Computed values

compound & space group & case & method & mean atomic volume [Å³/atom] \\
\hline
In$_{4}$AlP$_{3}$Bi$_{2}$ & I$\bar{4}$m2, #119 & - & AM05 & 29.5 \\
SnHg$_{2}$SiP$_{4}$ & I$\bar{4}$, #82 & - & hybrid DFT (HSE06) & 23.2 \\
ScTaPt4Ga2 & P-6m2 & at 9 GPa & DFT (r2SCAN) & 15.9 \\
Zn$_{2}$HgSnS$_{4}$ & I$\bar{4}$2m, #121 & (001) in-plane biaxial strain of -1% & PET-MAD-S 1.6 (machine-learned potential) & 24.0 \\
W$_{6}$Si$_{3}$C$_{2}$N & P2, #3 & (001) in-plane biaxial strain of -0.5% & PET-OMAD-S (machine-learned potential) & 12.7 \\
V2Mn2C3 & C2/m & - & PET-OMat-S (machine-learned potential) & 9.8 \\
BiCdSeS & R3m, #160 & - & DFT (r2SCAN) & 25.0 \\
niobium tungsten tin telluride NbWSn2Te8 & Pmm2 & - & rev-vdW-DF2 & 28.3 \\